Calculations on the HfNbCoSi2 (010) surface (C2/m) (5.7 Å film) with PBEsol yield a surface energy σ of 2.74 J m⁻².

Calculations on the SnO2 (001) surface (Fd-3m) (9.0 Å film) with LDA yield a surface energy σ of 1.09 J m⁻².

With HSE06, we obtain for the β-LaS2 (100) surface (12.1 Å film) a surface energy σ of 0.96 J m⁻².

Calculations on the (100) surface of La5PSe4 (I4/mmm) (8.5 Å film) with HSE06 (remark: doubtful: it includes the strain energy of another functional's geometry) yield a surface energy σ of 0.98 J m⁻².

Calculations on the LiO (110) surface (Pnma) (7.9 Å film) with MACE-MPA-0 (machine-learned potential) yield a surface energy σ of 0.80 J m⁻².

Calculations on the Li6UO6 (10-11) surface (R-3m) (5.2 Å film) with MACE-MPA-0 (machine-learned potential) yield a surface energy σ of 0.48 J m⁻².

With LDA, we obtain for the Y5GaAl4 (110) surface (P4/mmm) (10.1 Å film) (remark: doubtful: it includes the strain energy of another functional's geometry) a surface energy σ of 1.34 J m⁻².

Calculations on the VRu2Zn (110) surface (Fm-3m) (4.2 Å film) with SOGGA (remark: doubtful: it includes the strain energy of another functional's geometry) yield a surface energy σ of 2.60 J m⁻².

Calculations on the Zr6RuIn (10-10) surface (R-3) (4.7 Å film) with PBEsol yield a surface energy σ of 1.61 J m⁻².

With HSE06, we obtain for the MgY2HfO6 (010) surface (P2_1/c) (5.7 Å film) a surface energy σ of 1.38 J m⁻².

With r²SCAN, we obtain for the In3Te (110) surface (Pnma) (8.8 Å film) (remark: doubtful: it includes the strain energy of another functional's geometry) a surface energy σ of 0.28 J m⁻².

With r2SCAN+D4, we obtain for the AgZn2GaS4 (100) surface (I-42m) (11.0 Å film) (remark: doubtful: it includes the strain energy of another functional's geometry) a surface energy σ of 0.90 J m⁻².

Calculations on the (100) surface of TiV5 (Cmmm) (8.6 Å film) with MEAM (force field) yield a surface energy σ of 2.19 J m⁻².

Calculations on the La2IrAg (11-20) surface (R-3m) (6.3 Å film) with r2SCAN+SOC (remark: doubtful: the cells may differ in a second way, such as a distortion that only some of them made, so their differences needn't come from the stated change) yield a surface energy σ of 0.99 J m⁻².

Calculations on the MoRu2Ni (100) surface (Imm2) (8.1 Å film) with r²SCAN yield a surface energy σ of 2.83 J m⁻².

Calculations on the (001) surface of In4Sn (P4/nbm) (13.1 Å film) with HSE06 (remark: doubtful: it includes the strain energy of another functional's geometry) yield a surface energy σ of 0.40 J m⁻².